First-principles data

With HSE06 on r2SCAN+rVV10 geometries, we obtain for Hf0.5Zr0.5O2 in the antipolar orthorhombic phase, space group Pbca (No. 61) (in-plane lattice fixed to the polar phase's (011) plane at 0% biaxial strain, most stable orientation of this phase, one Hf16Zr16O64 special quasirandom structure) (remark: not checked against measurements) a theoretical Eg of 5.7 eV.
With r2SCAN meta-GGA, we obtain for a Zn atom (bonded to 5 O at 1.94 to 2.43 Å) in amorphous gallium zinc oxide with an atomic Ga:Zn ratio of 1:2 (pristine structure from quench run 6) (remark: such values missed their lab check; a learned potential made the glass) a C_Q(⁶⁷Zn) of 15.4 MHz and a quadrupolar asymmetry parameter ηQ of 0.87.
Calculations on Al on Ti's site next to interstitial H in rutile TiO2 (P42/mnm) (charge 0, atom: Al with 6 O at 1.87 to 1.96 Å, part of the defect) with r2SCAN ΔSCF (remark: such values missed their lab check, which had only other elements) yield an Al 2p core-level shift with respect to Al_Ti in the -1 charge state of 0.06 eV, an Al 2p BE shift due to initial-state effects, relative to the Al-on-Ti defect at q = -1 of 0.03 eV and a final-state relaxation contribution to the Al 2p BE shift (reference: Al on the Ti sublattice at charge -1) of 0.03 eV.
Calculations on one H substituting for O in amorphous In-W-Zn oxide (In:W:Zn = 3:1:2) (Fermi energy set to the CBM, with respect to ½O2 and ½H2) with HSE06 (relaxed in HSE06) (remark: a learned potential made the glass; not checked against measurements; single trapped electrons weren't searched, and may be lower in hybrids; at some sites another trap is over 1 eV lower) yield a site-to-site standard deviation of the formation energy in charge state -1 of 0.69 eV.
With r2SCAN+rVV10, we obtain for a neutral N atom on As's site in clean GaAs (110) (A = 1.35 nm² per surface cell) a Bader atomic charge of N in layer 1 of -1.53 e, a Bader charge of N in the first subsurface layer of -1.53 e, a QTAIM charge of the N atom in the third atomic layer of -1.51 e, a net Bader charge of the nitrogen atom in the fourth atomic layer of -1.51 e and a Bader charge of N in the sixth atomic layer of -1.51 e.
Calculations on the gas-phase ligand exchange Sn(N(CH3)2)4 + Zn(C2H5)2 → Sn(N(CH3)2)3(C2H5) + Zn(N(CH3)2)(C2H5) with transition-state theory with Eckart tunneling on PW6B95-D3(BJ)//ωB97X-D3(BJ) (remark: not checked against measurements; overstated, as the saddle lies below the reactants) yield a log10 of the high-pressure-limit rate constant (cm³ molecule⁻¹ s⁻¹) at 100 °C of -15.0, a log10 of the high-pressure-limit rate constant (cm³ molecule⁻¹ s⁻¹) at 200 °C of -15.3, a log10 of the high-pressure-limit rate constant (cm³ molecule⁻¹ s⁻¹) at 300 °C of -15.4 and a log10 of the high-pressure-limit rate constant (cm³ molecule⁻¹ s⁻¹) at 400 °C of -15.5.
Calculations on an O atom (bonded to 2 Zn at 1.97 to 2.09 Å and 1 In at 2.18 Å; 3.8 Å from the defect's centre; 6.9 Å into the amorphous InGaZn4O7 from the interface) at N on O's site with added H (charge 0; 6.8 Å into the amorphous InGaZn4O7 from the interface) in a stack of a-Al2O3 on a-InGaZn4O7 with HSE06 hybrid DFT (remark: one small model of the interface; includes a wider rearrangement of the stack) yield a ground-state IAO charge of O of -1.23 e.
Calculations on an O vacancy with added 2 H near the interface of Si4O5N2 on Si(001) (0.6 Å into the Si from interface 2) with r2SCAN meta-GGA (remark: one site in one model; one charge is only metastable; a nearby site is lower; a lower state of another sort isn't counted; the same calculation in HSE06 missed its lab check) yield an E(+2/0) − EV, with EV of Si of -0.40 eV and an E(+1/0) − EV, with EV of Si of -1.07 eV.
Calculations on the reaction in which H2F3⁻ cleaves the B–O bond of the borosilicate glass model fragment BF2-OSi(OH)3 in an aqueous medium (explicit solvation by 3 further H2O, 1 mol dm⁻³ etchant, by an associative mechanism) with r2SCAN-D4/SMD//B3LYP-D4 (remark: this method missed its lab check) yield a ΔGRC relative to isolated reactants (T = 25 °C) of -9.2 kJ/mol, a relative free energy ΔG of the adduct IM1 at 25 °C (separated reactants taken as zero) of -51.2 kJ/mol, a second-intermediate free energy referenced to the free reactants (adduct, 25 °C) of -35.6 kJ/mol, a Gibbs energy of the third transition state relative to the separated reactants (B-F forms and B-O breaks, 25 °C) of 16.3 kJ/mol and a Gibbs energy ΔG of the post-reactive complex relative to the reactants at infinite separation (25 °C) of -80.7 kJ/mol.
With r2SCAN on HSE06 geometries, we obtain for aluminum replacing gallium complexed with beryllium replacing gallium in monoclinic gallium(III) oxide (charge 0, spin 1/2, on the Ga site with 4 O at a mean 1.84 Å and the Ga site with 6 O at a mean 2.00 Å, about C1 symmetry, nucleus: Ga with 6 O at 1.94 to 2.09 Å, 4.2 Å from the atom with the most spin) a ⁶⁹Ga quadrupolar coupling constant CQ of 9.14 MHz and a spin-up minus spin-down electron count in the atom's Voronoi cell of 0.000 electrons.
Calculations on a slab model of the orthorhombic Pca21 ZrO2 (011) surface (free-standing, 12 cation layers) (bulk P ∥ c, clean slab) with r2SCAN+rVV10 (remark: this method missed its lab check; it may have no barrier to the lower form; only metastable) yield an expansion (+) or contraction (−) of the 1–2 cation layer spacing relative to bulk (numbering starts at the face the polarization points toward) of -6.1 %, an expansion (+) or contraction (−) of the 2–3 cation layer spacing relative to bulk (numbering starts at the face the polarization points toward) of 10.6 %, an expansion (+) or contraction (−) of the 3–4 cation layer spacing relative to bulk (numbering starts at the face the polarization points toward) of -14.9 %, an expansion (+) or contraction (−) of the 4–5 cation layer spacing relative to bulk (numbering starts at the face the polarization points toward) of 8.1 %, an expansion (+) or contraction (−) of the 5–6 cation layer spacing relative to bulk (numbering starts at the face the polarization points toward) of -2.2 % and an expansion (+) or contraction (−) of the 6–7 cation layer spacing relative to bulk (numbering starts at the face the polarization points toward) of 2.9 %.
With r2SCAN+rVV10 on rescaled r2SCAN geometries, we obtain for Cl trapped at a vacancy of Zr in ZrB2 (P6/mmm) (remark: not checked against measurements) a log₁₀ cv for 50% Cl trapping at 100 °C (cv in vacancies per host atom) of -100.8, a log₁₀ cv for 50% Cl trapping at 400 °C (cv in vacancies per host atom) of -56.5 and a log₁₀ cv for 50% Cl trapping at 800 °C (cv in vacancies per host atom) of -36.0.
With HSE06 ΔSCF on r2SCAN+rVV10 geometries, we obtain for a surface Ta atom (bonded to 6 O; 3.8 Å below the adsorbate-free surface's top heavy atom) beside intact adsorbed MoO2Cl2 on non-crystalline Ta2O5 carrying 4.7 OH per nm² of surface (at a coverage of 0.79/nm²) (remark: its lab check passed, but had no case like this; one small patch, and a learned potential made the glass; the surface is metastable, as it has a lower form; its calibration, in a metal, may not carry over; less sure for a transition metal in a compound) a Ta 4f7/2 core ionization energy (relative to the vacuum level of the surface with no adsorbate, calibrated using one experimental peak) of 31.06 eV.
Calculations on t-phase HfO2 (P42/nmc) anion-doped with S on 6.25% of the anion sublattice (relaxed lattice, Hf32O60S4 simulation cell) with DFT-LDA (remark: not checked against measurements; the tetragonal cell is distorted, and is tetragonal only on average) yield an average ion-clamped dielectric constant ε∞ of 5.52.
With rev-vdW-DF2, we obtain for Ru_2 on hydroxylated monoclinic HfO2(-111) (2.3 terminal, 2.3 bridging OH per nm²) (not reacted with the substrate) (remark: the same calculation in r2SCAN+rVV10 missed its lab check; rests on an intact structure that is metastable against reacting with the surface) an energy change on going from the flat-lying to the heaped or upright form of 0.84 eV.
Calculations on anatase TiO2 co-doped with 1 B on Ti and 1 F on O sites per 16 formula units (most stable arrangement identified, P1 cell fully relaxed at 0 GPa) with DFT-LDA (remark: not checked against measurements) yield a theoretical Eg of 2.2 eV.
Calculations on random vacancies on the Si sublattice of Ni2Si (dinickel silicide) (Pnma, No. 62) (36% Si-site defects, equivalent to 12.0 in every 100 lattice sites, spins initialized ferromagnetically) with LDA on PBEsol geometries (remark: the lattice partly rebuilt itself on relaxing; not fully relaxed) yield a DOS at EF of 0.68 states/(eV atom).
With r2SCAN meta-GGA, we obtain for aluminum substituted for silicon at the coincidence interface between silicon-terminated CoSi2(111) and nitrogen-terminated WC-structured TaN(0001) (interfacial solute density of one atom per 0.86 nm², 7:12 surface cells in coincidence at 10.9°, TaN side strained by -2.2% and -2.2%) (remark: this method missed its lab check; an idealized interface, with no sites tried inside the TaN; a lower structure may exist; the clean interface may be only metastable; the conductor would break within itself first; the fracture surfaces are metastable) a Rice-Wang embrittlement energy per solute atom, signed negative for embrittlers and positive for cohesion enhancers, solute ending up on the CoSi2 fracture surface of 0.83 eV and a solute effect on work of separation, ΔW_sep per unit area, solute on the CoSi2 cleavage surface of 0.16 J/m².
With HSE06 hybrid DFT, we obtain for an oxygen vacancy complexed with a hydrogen interstitial defect in hexagonal lanthana (charge -3, spin 1, on the O site with 4 La at a mean 2.39 Å, about C3v symmetry, nucleus: O with 4 La at 2.30 to 2.50 Å, 2.5 Å from the atom with the most spin, mean of 3 alike) (remark: not fully relaxed) a net p-electron spin within the atom's projector augmented-wave sphere of 0.021 electrons.
Calculations on an ordered monolayer of the sulfonic acid C10H5F17O3S (R-SO3H → RSO3* + ½ H2, R = 1H,1H,2H,2H-perfluorodecyl) on pristine Cu(100) (2.63 molecules per square nanometre, with 1 in the computational cell) with r2SCAN+rVV10 on rev-vdW-DF2 geometries (remark: this kind of calculation missed its lab check; such changes were mostly too negative) yield a work function difference (coated minus uncoated) of 0.05 eV.
With HSE06 hybrid DFT, we obtain for near-interfacial V_O in an amorphous La2O3/HfO2 bilayer, both layers amorphous (site with 1 Hf and 2 La neighbors in amorphous La2O3, 1.5 Å away from interface 2) (remark: one site in one model) a net spin polarization N↑ − N↓ in charge state +2 of 0.00 μB and a minimum Hf-La distance across the vacancy (q = +2) of 4.06 Å.
Calculations on an ordered monolayer of the phosphonic acid C6H6F9O3P (R-PO(OH)2 → RPO3H* + ½ H2, R = 1H,1H,2H,2H-perfluorohexyl) on pristine Rh(111) (3.22 molecules per square nanometre, with 2 in the computational cell) with rev-vdW-DF2 (remark: this kind of calculation missed its lab check; such tilts were far too large) yield a tail tilt ⟨θ⟩ from the surface normal of 45 deg.
Calculations on the reaction SiH2CH3* → SiH2* + CH3* (decomposition of an adsorbed fragment; the group's CH3 moves to a surface Si atom that is two bonds from its site, and its Si atom bonds to a surface Si atom that is bonded to its site) at two neighbouring rebonded atoms at a step's foot (Si-SiH2CH3 and Si-H) on stepped Si(001)-(2×1) (rebonded SB steps, otherwise clean) (A = 4.73 nm² per surface cell) with RPBE//r2SCAN+rVV10 (remark: r2SCAN+rVV10 missed its lab check on barriers; a bare dimer is flat rather than buckled in some state; its electronic state is in doubt; the steps were kept buckled, though a level form with spins is lower in some methods) yield a barrier height of 1.19 eV and a reverse barrier of 1.73 eV.
With r2SCAN meta-GGA, we obtain for GaSb (gallium antimonide) (F-43m, No. 216) (uniaxial strain ⊥ (100), zero transverse strain) a tensile Cauchy stress σ at a strain of 18% of 11.2 GPa, a tensile Cauchy stress σ at a strain of 21% of 12.2 GPa, a tensile Cauchy stress σ at a strain of 24% of 12.9 GPa, a tensile Cauchy stress σ at a strain of 27% of 13.4 GPa, a tensile Cauchy stress σ at a strain of 30% of 13.7 GPa and a tensile Cauchy stress σ at a strain of 33% of 13.8 GPa.
Calculations on Si–Si bond breaking in SiH3–SiH3 by the F⁻ ion in aqueous medium, a molecular cluster model of silicon (explicit solvation by 2 further H2O, 1 mol dm⁻³ etchant, by an associative mechanism) with ωB97M-V/SMD//B3LYP-D4 (remark: this method missed its lab check; rough, as its top isn't a saddle) yield a contribution of the gas-phase electronic energy to Δ‡G at T = 25 °C of -39.5 kJ/mol, a continuum solvation contribution to the Gibbs energy of activation at 25 °C of 70.8 kJ/mol, a zero-point component ΔE_ZPE of the Gibbs activation energy at 25 °C of 0.2 kJ/mol, a thermal enthalpy component of the free energy barrier at 25 °C of 3.0 kJ/mol and a −TΔS‡ at 25 °C of 36.5 kJ/mol.
Calculations on SiH2I2* → SiHI2* + H* over Si-terminated CoSi2(111) in the presence of 6.3 CH2CHCH2 per nm² (in-plane cell area 1.12 nm²) with RPBE//rev-vdW-DF2 (remark: the surface itself rearranges; the layer rearranges into a higher form than its reference, and a lower one may exist; the search may have missed a lower arrangement of the layer; the barrier may be too low, as DFT didn't follow the whole path; the reactant is unbound in this method, so this means little) yield a transition-state energy relative to the adsorbed reactant of 2.61 eV.
With harmonic transition-state theory on optB88-vdW//rev-vdW-DF2, we obtain for SiH3F* → SiH2F* + H* on Si-terminated HfSi(210) (b < c < a) (remark: the same calculation in rev-vdW-DF2 missed its lab check on barriers) a log10 kf(200 °C) in s⁻¹ of 10.8, a log10 kf(300 °C) in s⁻¹ of 11.2, a log10 kf(400 °C) in s⁻¹ of 11.5, a log10 of the reverse rate constant in s⁻¹ at 300 °C, per site at unit coverages of 12.8 and a log10 of the reactive sticking coefficient at 300 °C of 0.0.
With binary-encounter-Bethe (BEB) theory on G0W0 levels//ωB97X-D3(BJ), we obtain for gaseous VO(OiPr) (name: isopropoxooxovanadium) (remark: not checked against measurements) a peak electron-impact total ionization cross section (TICS) of 16.5 Å² and an electron energy at the ionization cross section maximum of 82 eV.
Calculations on an isolated Pt atom on the clean (10-10) surface of wurtzite-phase ZnO with rev-vdW-DF2 (remark: the same calculation in r2SCAN+rVV10 missed its lab check on barriers; the adatom is metastable, as it's lower once it enters or rearranges the surface) yield a lowest hopping diffusion barrier of 0.432 eV and an activation energy for surface diffusion by hopping, second-lowest-barrier direction of 1.302 eV.
With optB88-vdW//rev-vdW-DF2, we obtain for the surface reaction CH2CH_ads → CH2_ads + CH_ads at the Hf/N-terminated (100) surface of HfN (remark: the same calculation in rev-vdW-DF2 missed its lab check) a transition-state energy relative to the adsorbed reactant of 1.97 eV.
Calculations on the reaction MoH2Cp2* → MoHCp2* + H* on Mo(110) precovered with 11.4 O per nm² (1.75 nm² cell) with harmonic transition-state theory on optB88-vdW//rev-vdW-DF2 (remark: the same calculation in rev-vdW-DF2 missed its lab check on clean surfaces' barriers; an adsorbate's ring lies on the surface, and has nearly left its metal; the layer has a lower arrangement that the search missed; the barrier may be far too high, as the path may not begin at the reactant's lowest pose; the layer rearranges into a higher form than its reference, and a lower one may exist; only an estimate, as no saddle converged; may be too fast, as any rise to the separated fragments isn't counted) yield a log10 kf(200 °C) in s⁻¹ of 4.6, a log10 kf(300 °C) in s⁻¹ of 6.1 and a log10 kf(400 °C) in s⁻¹ of 7.2.
Calculations on an O atom (bonded to 3 In and 1 Ga; to 2 In and 1 Ga without the defect; 2.56 Å from the defect) at an O vacancy holding one H (charge +1; as H on metal; the missing O was bonded to 3 In and 1 Ga; nearest metals Ga at 2.0 Å, In at 2.1 Å, In at 2.2 Å, In at 2.4 Å and In at 3.6 Å) in amorphous In-Ga oxide (In:Ga = 3:1) with r2SCAN meta-GGA (remark: such values missed their lab check; a learned potential made the glass) yield a C_Q(¹⁷O) of 2.81 MHz and a quadrupolar asymmetry parameter ηQ of 0.76.